## BaSrHfS$_{4}$ (I4mm)
r²SCAN+rVV10 results
atomic volume: 26.4 A^3/atom

## indium sesquiselenide (In$_{2}$Se$_{3}$) (Imm2)
r²SCAN+rVV10 results
shortest In–Se distance: 2.52 angstrom

## SrAgBiSe$_{3}$ (P2$_{1}$/m)
r²SCAN+rVV10 and r²SCAN results
average longitudinal optical (LO) phonon energy: 20 meV

## KNaEuNbO$_{5}$ (P4/nmm)
r2SCAN results
one-dimensional rms displacement of K atoms at 0 K: 0.069 angstrom
one-dimensional rms displacement of Na atoms at 0 K: 0.058 angstrom
one-dimensional rms displacement of Eu atoms at 0 K: 0.032 angstrom
one-dimensional rms displacement of Nb atoms at 0 K: 0.033 angstrom
one-dimensional rms displacement of O atoms at 0 K: 0.061 angstrom